Calculated properties

formula, space group, case, functional, remark, result, experiment
HgB2C8N8, P-3m1, +1.5% biaxial strain in the (0001) plane, HSE06+D3, -, lowest optical phonon at the zone centre (negative if imaginary) 50.80 cm⁻¹, -
Ti2RuZn, "P4/mmm, No. 123", -, PBEsol, -, lowest optical phonon at the zone centre (negative if imaginary) 156.8 cm⁻¹; resistivity from phonons at 300 K (in the basal plane) 22.27 μΩ cm; resistivity from phonons at 300 K (along c) 20.28 μΩ cm; electron-phonon coupling constant λ 0.188; electrons' mean free path at 300 K 10.15 nm, -
B20 PtAl, -, +1.6% (111) biaxial strain, HSE06, -, lowest optical phonon at the zone centre (negative if imaginary) 89.38 cm⁻¹, -
Ti3Mo2Co, "P4/mmm, No. 123", -, PET-OMat-S (machine-learned potential), -, lowest optical phonon at the zone centre (negative if imaginary) 77.59 cm⁻¹, -
Mg2CuAlSe4, "I-42m, No. 121", "+3% (100) biaxial strain, out-of-plane dimension fixed", SOGGA, -, lowest optical phonon at the zone centre (negative if imaginary) 65.99 cm⁻¹, -
6H-SiC, P63mc, +1% biaxial strain in the (11-20) plane, r2SCAN, -, lowest optical phonon at the zone centre (negative if imaginary) 145.6 cm⁻¹; mean electronic relative permittivity 6.657; long-wavelength refractive index (mean over directions) 2.580, "unstrained SiC (6H, P63mc): electronic permittivity 6.52; unstrained SiC (α, 6H, P63mc): refractive index 2.67"
Rb2MgGeTe4, "I-42m, No. 121", -, r2SCAN, -, lowest optical phonon at the zone centre (negative if imaginary) 48.85 cm⁻¹, -
InAl2NAs2, Imm2, -2.25% biaxial strain in the (100) plane, PBEsol, -, lowest optical phonon at the zone centre (negative if imaginary) 89.83 cm⁻¹, -
Na3AuO, "Pm-3m, No. 221", "+3% (001) biaxial strain, out-of-plane dimension fixed", PBEsol, -, lowest optical phonon at the zone centre (negative if imaginary) 71.83 cm⁻¹, -
LuAlO3, "P21/m, No. 11", -, PBEsol, -, lowest optical phonon at the zone centre (negative if imaginary) 79.04 cm⁻¹, -
ilmenite-type LiNbO3, R-3, "+2% biaxial strain in the (11-20) plane, other dimensions held", PBEsol, -, lowest optical phonon at the zone centre (negative if imaginary) 128.2 cm⁻¹, -
AuBO2, C2/m, on the lattice of AgBO2, HSE12s, -, lowest optical phonon at the zone centre (negative if imaginary) 88.91 cm⁻¹, -
α-Bi, -, +3% uniaxial strain parallel to [1-100], BEEF-vdW, -, lowest optical phonon at the zone centre (negative if imaginary) 60.51 cm⁻¹, -
kesterite Cu2ZnGeS4, "I-4, No. 82", "+3% (100) biaxial strain, out-of-plane dimension fixed", PET-OMAD-S+D3(BJ) (machine-learned potential), -, lowest optical phonon at the zone centre (negative if imaginary) 79.39 cm⁻¹, -
ordered Hf0.75Ti0.25O2, "C2/m, No. 12", -2.4% (001) biaxial strain, r2SCAN, -, lowest optical phonon at the zone centre (negative if imaginary) 75.43 cm⁻¹; mean electronic relative permittivity 4.939; long-wavelength refractive index (mean over directions) 2.222, -
CrFeCoGa, "F-43m, No. 216", lattice parameters set to CrFeCoSi values, PBEsol, doubtful, lowest optical phonon at the zone centre (negative if imaginary) 226.0 cm⁻¹, -